First-principles data

r²SCAN+rVV10 predicts that BaCd3O4 (Cmmm) (on the lattice of BaSr3O4) has a calculated band gap of 0.00 eV.
PBEsol+DMFT predicts that Fe9Al2Ga (C2/m) (Immm order) has a calculated band gap of 0.00 eV.
HSE03+SOC predicts that BaCuSO (Pmmm) (+1.5% uniaxial strain along [001], other dimensions held) has a calculated band gap of 0.00 eV.
TPSSh predicts that TlAlPAs (Pmm2) has a calculated band gap of 0.64 eV.
HSEsol predicts that Pb2SeS3 (Pmc21) has a calculated band gap of 0.38 eV.
r²SCAN gives Ca2LiAuIn4 (Amm2) a calculated band gap of 0.00 eV.
HSE06 predicts that In4GaB2Sb7 (Imm2) has a calculated band gap of 0.00 eV.
HSE06 predicts that Hg4Mg2SeTe5 (Cm) has a calculated band gap of 0.73 eV.
r²SCAN predicts that NbVS5 (P4/nmm) has a calculated band gap of 0.00 eV.
HSE06 predicts that Zr4CoNiGe2Si2 (Cm) has a calculated band gap of 0.00 eV.
HSE06 gives Hg2Cd3Se4Te (Imm2) a calculated band gap of 0.55 eV.
HISS gives Nb4W2Si3Ge (Immm) a calculated band gap of 0.00 eV.